DFT results

Formula, Space group, System, Functional, Result
monoclinic La3Pt2Ge4, #12, -, HSE06 hybrid DFT, calculated electronic band gap 0.00 eV
D019 MoCo3, -, "In atom occupying a Mo lattice site (In_Mo), 1 in every 6 substituted", DFT (PBEsol), DOS within ~0.4 eV of E_F 1.063 states/eV per atom; total magnetization of the cell 0.000 μ_B; maximum local spin moment 0.000 μ_B